DFT results

Rb2ZrS3 (Cmcm) / DFT-PBE / net magnetic moment: 0.00 μB/atom